Q: What does r2SCAN+rVV10 give for Cs3Ac3ThSe8 [R-3m, no. 166] (at 300 K)?
A: The a-axis lattice thermal conductivity of a single 100 nm grain is 1.1 W m⁻¹ K⁻¹, the intragrain lattice thermal conductivity along b for a grain size of 100 nm is 1.1 W m⁻¹ K⁻¹ and the lattice thermal conductivity κ_L of an individual 100 nm crystallite along the c axis is 0.61 W m⁻¹ K⁻¹.

Q: What does r2SCAN+U give for Mn5O8 [C2/m, no. 12] (at 300 K)?
A: The a-axis lattice thermal conductivity of a single 100 nm grain is 6.2 W m⁻¹ K⁻¹, the intragrain lattice thermal conductivity along b for a grain size of 100 nm is 9.2 W m⁻¹ K⁻¹ and the lattice thermal conductivity κ_L of an individual 100 nm crystallite along the c axis is 10 W m⁻¹ K⁻¹.

Q: What does DFT (r2SCAN) give for BaCa2O3 [P-3m1, no. 164] (at 300 K)?
A: The a-axis lattice thermal conductivity of a single 100 nm grain is 3.6 W m⁻¹ K⁻¹, the intragrain lattice thermal conductivity along b for a grain size of 100 nm is 3.6 W m⁻¹ K⁻¹ and the lattice thermal conductivity κ_L of an individual 100 nm crystallite along the c axis is 2.0 W m⁻¹ K⁻¹.

Task: estimate the r2SCAN+U result for BiFeIn2O6 [R3, no. 146] (at 600 K).
Answer: a-axis lattice thermal conductivity of a single 100 nm grain 1.9 W m⁻¹ K⁻¹, intragrain lattice thermal conductivity along b for a grain size of 100 nm 1.9 W m⁻¹ K⁻¹ and lattice thermal conductivity κ_L of an individual 100 nm crystallite along the c axis 1.8 W m⁻¹ K⁻¹

Task: estimate the DFT (r2SCAN) result for KGa3 [I-4m2, no. 119] (at 300 K).
Answer: a-axis lattice thermal conductivity of a single 100 nm grain 1.0 W m⁻¹ K⁻¹, intragrain lattice thermal conductivity along b for a grain size of 100 nm 1.0 W m⁻¹ K⁻¹ and lattice thermal conductivity κ_L of an individual 100 nm crystallite along the c axis 0.98 W m⁻¹ K⁻¹

Task: estimate the DFT (r2SCAN) result for BiScTeO6 [P-31c] (at 300 K).
Answer: a-axis lattice thermal conductivity of a single 100 nm grain 2.9 W m⁻¹ K⁻¹, intragrain lattice thermal conductivity along b for a grain size of 100 nm 2.9 W m⁻¹ K⁻¹ and lattice thermal conductivity κ_L of an individual 100 nm crystallite along the c axis 2.7 W m⁻¹ K⁻¹

Task: estimate the DFT (r2SCAN) result for CdPt3O6 [Cmmm] (at 600 K).
Answer: a-axis lattice thermal conductivity of a single 100 nm grain 9.0 W m⁻¹ K⁻¹, intragrain lattice thermal conductivity along b for a grain size of 100 nm 8.2 W m⁻¹ K⁻¹ and lattice thermal conductivity κ_L of an individual 100 nm crystallite along the c axis 14 W m⁻¹ K⁻¹

Task: estimate the DFT (r2SCAN) result for RuAsTe [P21/c, no. 14] (at 600 K).
Answer: a-axis lattice thermal conductivity of a single 100 nm grain 5.9 W m⁻¹ K⁻¹, intragrain lattice thermal conductivity along b for a grain size of 100 nm 6.4 W m⁻¹ K⁻¹ and lattice thermal conductivity κ_L of an individual 100 nm crystallite along the c axis 6.5 W m⁻¹ K⁻¹

Task: estimate the r2SCAN+rVV10 result for PbCl2-type BaBrCl [Pnma] (at 300 K).
Answer: a-axis lattice thermal conductivity of a single 100 nm grain 0.69 W m⁻¹ K⁻¹, intragrain lattice thermal conductivity along b for a grain size of 100 nm 0.78 W m⁻¹ K⁻¹ and lattice thermal conductivity κ_L of an individual 100 nm crystallite along the c axis 0.49 W m⁻¹ K⁻¹

Task: estimate the DFT (r2SCAN) result for LiCrSnS4 [Imma, no. 74] (at 300 K).
Answer: a-axis lattice thermal conductivity of a single 100 nm grain 5.5 W m⁻¹ K⁻¹, intragrain lattice thermal conductivity along b for a grain size of 100 nm 5.2 W m⁻¹ K⁻¹ and lattice thermal conductivity κ_L of an individual 100 nm crystallite along the c axis 4.3 W m⁻¹ K⁻¹

Task: estimate the r2SCAN+rVV10 result for In2GeSe [I-42d] (at 300 K).
Answer: a-axis lattice thermal conductivity of a single 100 nm grain 3.2 W m⁻¹ K⁻¹, intragrain lattice thermal conductivity along b for a grain size of 100 nm 3.2 W m⁻¹ K⁻¹ and lattice thermal conductivity κ_L of an individual 100 nm crystallite along the c axis 2.9 W m⁻¹ K⁻¹

Task: estimate the r2SCAN+U result for BiCr3(BO3)4 [R32] (at 600 K).
Answer: a-axis lattice thermal conductivity of a single 100 nm grain 3.9 W m⁻¹ K⁻¹, intragrain lattice thermal conductivity along b for a grain size of 100 nm 3.9 W m⁻¹ K⁻¹ and lattice thermal conductivity κ_L of an individual 100 nm crystallite along the c axis 3.7 W m⁻¹ K⁻¹

Task: estimate the DFT (r2SCAN) result for Hf2FePtSb2 [I-42d, no. 122] (at 600 K).
Answer: a-axis lattice thermal conductivity of a single 100 nm grain 3.4 W m⁻¹ K⁻¹, intragrain lattice thermal conductivity along b for a grain size of 100 nm 3.4 W m⁻¹ K⁻¹ and lattice thermal conductivity κ_L of an individual 100 nm crystallite along the c axis 3.1 W m⁻¹ K⁻¹

Q: What does r2SCAN+U give for Bi2MgMnO6 [R3, no. 146] (at 300 K)?
A: The a-axis lattice thermal conductivity of a single 100 nm grain is 2.5 W m⁻¹ K⁻¹, the intragrain lattice thermal conductivity along b for a grain size of 100 nm is 2.5 W m⁻¹ K⁻¹ and the lattice thermal conductivity κ_L of an individual 100 nm crystallite along the c axis is 2.2 W m⁻¹ K⁻¹.

Q: What does r2SCAN+rVV10 give for Ba2Ca2P2O [I4/mmm] (at 300 K)?
A: The a-axis lattice thermal conductivity of a single 100 nm grain is 3.5 W m⁻¹ K⁻¹, the intragrain lattice thermal conductivity along b for a grain size of 100 nm is 3.5 W m⁻¹ K⁻¹ and the lattice thermal conductivity κ_L of an individual 100 nm crystallite along the c axis is 1.5 W m⁻¹ K⁻¹.

Task: estimate the DFT (r2SCAN) result for CdGaPS [R3m, no. 160] (at 300 K).
Answer: a-axis lattice thermal conductivity of a single 100 nm grain 9.7 W m⁻¹ K⁻¹, intragrain lattice thermal conductivity along b for a grain size of 100 nm 9.7 W m⁻¹ K⁻¹ and lattice thermal conductivity κ_L of an individual 100 nm crystallite along the c axis 5.7 W m⁻¹ K⁻¹

Task: estimate the DFT (r2SCAN) result for La2OSeF2 [R-3m, no. 166] (at 600 K).
Answer: a-axis lattice thermal conductivity of a single 100 nm grain 1.9 W m⁻¹ K⁻¹, intragrain lattice thermal conductivity along b for a grain size of 100 nm 1.9 W m⁻¹ K⁻¹ and lattice thermal conductivity κ_L of an individual 100 nm crystallite along the c axis 1.1 W m⁻¹ K⁻¹

Q: What does DFT (r2SCAN) give for BiPtScO6 [P42nm, no. 102] (at 600 K)?
A: The a-axis lattice thermal conductivity of a single 100 nm grain is 4.3 W m⁻¹ K⁻¹, the intragrain lattice thermal conductivity along b for a grain size of 100 nm is 4.3 W m⁻¹ K⁻¹ and the lattice thermal conductivity κ_L of an individual 100 nm crystallite along the c axis is 4.0 W m⁻¹ K⁻¹.

Task: estimate the DFT (r2SCAN) result for SmOF [R-3m, no. 166] (at 600 K).
Answer: a-axis lattice thermal conductivity of a single 100 nm grain 3.3 W m⁻¹ K⁻¹, intragrain lattice thermal conductivity along b for a grain size of 100 nm 3.3 W m⁻¹ K⁻¹ and lattice thermal conductivity κ_L of an individual 100 nm crystallite along the c axis 2.2 W m⁻¹ K⁻¹

Q: What does DFT (r2SCAN) give for Gd3NbO7 [C2221, no. 20] (at 300 K)?
A: The a-axis lattice thermal conductivity of a single 100 nm grain is 1.4 W m⁻¹ K⁻¹, the intragrain lattice thermal conductivity along b for a grain size of 100 nm is 1.6 W m⁻¹ K⁻¹ and the lattice thermal conductivity κ_L of an individual 100 nm crystallite along the c axis is 2.3 W m⁻¹ K⁻¹.

Task: estimate the r2SCAN+rVV10 result for Ba2InAlTe5 [Cmc21, no. 36] (at 300 K).
Answer: a-axis lattice thermal conductivity of a single 100 nm grain 1.1 W m⁻¹ K⁻¹, intragrain lattice thermal conductivity along b for a grain size of 100 nm 0.33 W m⁻¹ K⁻¹ and lattice thermal conductivity κ_L of an individual 100 nm crystallite along the c axis 0.47 W m⁻¹ K⁻¹

Task: estimate the DFT (r2SCAN) result for Sr2MnZrS5 [Cmc21, no. 36] (at 600 K).
Answer: a-axis lattice thermal conductivity of a single 100 nm grain 1.2 W m⁻¹ K⁻¹, intragrain lattice thermal conductivity along b for a grain size of 100 nm 0.58 W m⁻¹ K⁻¹ and lattice thermal conductivity κ_L of an individual 100 nm crystallite along the c axis 0.49 W m⁻¹ K⁻¹

Q: What does DFT (r2SCAN) give for CaMgGe2O6 [C2/c, no. 15] (at 300 K)?
A: The a-axis lattice thermal conductivity of a single 100 nm grain is 2.9 W m⁻¹ K⁻¹, the intragrain lattice thermal conductivity along b for a grain size of 100 nm is 2.4 W m⁻¹ K⁻¹ and the lattice thermal conductivity κ_L of an individual 100 nm crystallite along the c axis is 4.1 W m⁻¹ K⁻¹.

Q: What does DFT (r2SCAN) give for AgSiF5 [C2/c, no. 15] (at 300 K)?
A: The a-axis lattice thermal conductivity of a single 100 nm grain is 2.2 W m⁻¹ K⁻¹, the intragrain lattice thermal conductivity along b for a grain size of 100 nm is 0.53 W m⁻¹ K⁻¹ and the lattice thermal conductivity κ_L of an individual 100 nm crystallite along the c axis is 1.0 W m⁻¹ K⁻¹.